compound	method	remark	thermochemical threshold E_th(0 K) [eV]
gas-phase dissociative electron attachment e⁻ + ScCl2(OtBu) → ScCl2⁻ + OtBu	r2SCAN-D4//ωB97X-D3(BJ)	not checked against measurements	3.68
gas-phase ion-pair formation e⁻ + W(NtBu)(NMe2) → W(NtBu)⁻ + NMe2⁺ (rearranged) + e⁻	PBE0-D3(BJ)//ωB97X-D3(BJ)	not checked against measurements; a ground state's spin is unsure	8.85
the gas-phase dissociative electron attachment e⁻ + SeH(NEt2) → Se(NEt2) + H⁻	B2GP-PLYP-D3(BJ)//ωB97X-D3(BJ)	not checked against measurements	2.07
the gas-phase ion-pair formation e⁻ + Sb(tBu)Cl2 → SbCl2⁻ + tBu⁺ + e⁻	ωB97M-V//ωB97X-D3(BJ)	not checked against measurements; a ground state's spin is unsure	6.97
the gas-phase dissociative electron attachment e⁻ + YCp2H → YCp2 + H⁻	ωB97M-V//ωB97X-D3(BJ)	not checked against measurements	2.52
the gas-phase dissociative electron attachment e⁻ + Y(SMe)3 → Y(SMe)2⁻ (rearranged) + SMe	CCSD(T)//ωB97X-D3(BJ)	not checked against measurements	2.60
gas-phase ion-pair formation e⁻ + Mg(EtCp)(NH2) → Mg(NH2)⁺ + EtCp⁻ + e⁻	ωB97M-V//ωB97X-D3(BJ)	not checked against measurements	8.87
dissociative ionization of gaseous Cr(CO)5(PH3) to Cr(CO)4(PH3)⁺ + CO + 2e⁻ by electron impact	ωB97M-V//ωB97X-D3(BJ)	not checked against measurements; far from the other functionals; the double hybrid and the other functionals disagree; a ground state's spin is unsure	8.39
gas-phase dissociative ionization e⁻ + AlMe(NMe2) → AlMe + NMe2⁺ (rearranged) + 2 e⁻	ωB97M-V//ωB97X-D3(BJ)	not checked against measurements	7.97
gas-phase dissociative ionization e⁻ + Co(CO)2(NO)(PMe3) → Co(CO)2(NO) + PMe3⁺ + 2 e⁻	ωB97M-V//ωB97X-D3(BJ)	not checked against measurements; spin-contaminated	9.37
reaction ReO2F3(g) + e⁻ → ReOF3⁺(g) + O(g) + 2e⁻	CCSD(T)//ωB97X-D3(BJ)	not checked against measurements; some of this molecule's thresholds have a large triples correction	15.47
gas-phase dissociative ionization e⁻ + Ti(NEt2)4 → Ti(NEt2)3 + NEt2⁺ (rearranged) + 2 e⁻	r2SCAN-D4//ωB97X-D3(BJ)	not checked against measurements	8.47